We ran r2SCAN+U and HSE06 on CaVF5 (C2/c) and found that its strongest IR peak position is 545 cm-1, its IR intensity of the most intense mode is 772 km/mol, its total infrared intensity is 2471 km/mol and its largest ωLO among the polar modes is 706 cm-1.
We ran r2SCAN + SOC on hole carriers in Ag1 Al1 Se4 Si1 (I-4, #82) and found that its maximum PF/τ at 300 K is 18 ×10¹⁰ W/(m K² s), its maximum PF/τ at 600 K is 36 ×10¹⁰ W/(m K² s) and its maximum PF/τ at 900 K is 44 ×10¹⁰ W/(m K² s).
When fergusonite LaNbO4 (C2/c) is calculated with r2SCAN, the static dielectric constant ε0 is 23.7. Measurements on it find a static permittivity of 19.3 (ceramic, at microwave frequency).
We ran r2SCAN on Ho2S3 (P21/m) and found that its mean energy of the longitudinal polar phonons is 36 meV.
We ran r2SCAN+U and HSE06 on Ag2NiAlF7 weberite (remark: has imaginary modes) and found that its electronic contribution to the dielectric constant is 2.42, its refractive index (RI) is 1.55, its birefringence δ is 0.010, its electronic zero-frequency reflectivity R(0) is 0.047, its electronic dipole polarizability is 10.5 Å³ per formula unit and its largest ωLO among the polar modes is 682 cm-1.
When BaGd2Se4 (Pnma) (at 600 K) is calculated with r2SCAN+rVV10, the κL,a is 0.77 W/mK, the LTC along the b-axis is 1.7 W/mK and the c-axis phonon thermal conductivity kph is 0.94 W/mK.
When hole carriers in InOF (indium oxyfluoride) (Fddd, #70) is calculated with r2SCAN + SOC, the absolute Seebeck coefficient S(T = 600 K) at doping level N = 1e+18 cm⁻³ is 680 uV/K, the absolute Seebeck coefficient S(T = 600 K) at doping level N = 1e+19 cm⁻³ is 483 uV/K, the absolute Seebeck coefficient S(T = 600 K) at doping level N = 1e+20 cm⁻³ is 298 uV/K and the absolute Seebeck coefficient S(T = 600 K) at doping level N = 1e+21 cm⁻³ is 165 uV/K.
When K1 O12 P4 Tb1 (P2_1, #4) is calculated with r2SCAN, the NLO coefficient d_powder is 0.20 pm/V, the max. d_SHG (all polarizations parallel) is 0.29 pm/V and the Miller's delta is 0.049 pm/V.